Computed values

* TiAu3 in I4/mmm, (100)-oriented surface, 4.3 Å thick: GGA-PBE surface energy γ 1.03 J/m2
* SrPbBr2I2 in C2/m: PET-OMAD-S+D3(BJ) (machine-learned potential) volume 37.3 Å3/atom